{"formula": "Ti5Zr5Ge6", "sg": "Amm2", "case": "neutral Ge_Ti (8-fold site), 32 atoms/cell", "xc": "HSEsol", "DOS within ~0.4 eV of EF [states/eV per atom]": 0.414}